With optB88-vdW//rev-vdW-DF2, we obtain for the reaction WOCl4* → WOCl3* + Cl* on Si-terminated tetragonal WSi2(112) precovered with 4.8 CH3 per nm² (1.24 nm² cell) (remark: the same calculation in rev-vdW-DF2 missed its lab check on clean surfaces' barriers; the surface itself rearranges; the layer rearranges into a higher form than its reference, and a lower one may exist; the clean surface was searched harder than the layer; DFT didn't follow the whole path; it binds differently on the clean surface; the clean surface's value is doubtful) an energy of the transition state less that on the clean surface, both relative to the gas of 2.58 eV.

With RPBE//rev-vdW-DF2, we obtain for the reaction Ni(acac)2* → Ni(CH3C(O)CC(CH3)O)(acac)* + H* on Al/Ni-terminated NiAl(110) precovered with 4.9 C2H5 per nm² (1.64 nm² cell, acac: acetylacetonate) (remark: it binds differently on the clean surface) an energy of the transition state less that on the clean surface, both relative to the gas of 2.35 eV.

Calculations on the reaction Ru(acac)2(CO)2* → Ru(acac)(CO)2* + acac* on Al-terminated RuAl(100) precovered with 14.9 Al per nm² (1.61 nm² cell, acac: acetylacetonate) with r2SCAN+rVV10//rev-vdW-DF2 (remark: the same calculation in rev-vdW-DF2 missed its lab check on clean surfaces' barriers; the layer is metastable; the clean surface was searched harder than the layer; DFT didn't follow the whole path; it binds differently on the clean surface) yield an energy of the transition state less that on the clean surface, both relative to the gas of 2.07 eV.

Calculations on the reaction PtCl2(CO)2* → PtCl2(CO)* + CO* on Si-terminated PtSi(011) (axes b < a < c) precovered with 5.7 Cl per nm² (1.58 nm² cell) with RPBE//rev-vdW-DF2 (remark: the saddle has no imaginary mode on a rigid slab; the surface itself rearranges; the layer rearranges into a higher form than its reference, and a lower one may exist; it binds differently on the clean surface; the clean surface's value is doubtful) yield an energy of the transition state less that on the clean surface, both relative to the gas of 3.56 eV.

With rev-vdW-DF2, we obtain for the elementary step *HCHO → *CH$_2$ + *O on Ir(111) in the presence of 1.9 adsorbed MeCp per nm² (1.61 nm² cell) (remark: this method missed its lab check on clean surfaces' barriers; the clean surface's cell may differ in width) an energy of the transition state less that on the clean surface, both relative to the gas of 0.09 eV.

With optB88-vdW//rev-vdW-DF2, we obtain for Ti(CH$_3$)Cl$_3$(ads) → Ti(CH$_3$)Cl$_2$(ads) + Cl(ads) on C54 TiSi$_2$(111) (Si termination, CH$_3$ precoverage 8.8 nm⁻²) (1.36 nm² cell) (remark: the same calculation in rev-vdW-DF2 missed its lab check on clean surfaces' barriers; the barrier may be too high, as the path starts above the reactants' lowest state; the surface itself rearranges; the layer rearranges into a higher form than its reference, and a lower one may exist; may include a further rebuilding of the surface; it binds differently on the clean surface) an energy of the transition state less that on the clean surface, both relative to the gas of 1.92 eV.

Calculations on loss of CH$_3$ from adsorbed Ta(CH$_3$)$_3$Cl$_2$, giving Ta(CH$_3$)$_2$Cl$_2$* and CH$_3$*, on Si-terminated TaSi$_2$(10-12) already carrying 3.9 N(CH$_3$)$_2$ per nm² (1.53 nm² cell) with optB88-vdW//rev-vdW-DF2 (remark: the same calculation in rev-vdW-DF2 missed its lab check on clean surfaces' barriers; the layer rearranges into a higher form than its reference, and a lower one may exist; getting through the layer probably has a higher barrier; it binds differently on the clean surface) yield an energy of the transition state less that on the clean surface, both relative to the gas of 2.62 eV.

Calculations on the reaction Ru(cod)(CO)3* → Ru(cod)(CO)2* + CO* on Ru(0001) precovered with 10.1 H per nm² (1.59 nm² cell, cod: 1,5-cyclooctadiene) with RPBE//rev-vdW-DF2 (remark: the search may have missed a lower arrangement of the layer; the clean surface's value is doubtful; the top lies below the separated reactants or products) yield an energy of the transition state less that on the clean surface, both relative to the gas of 0.80 eV.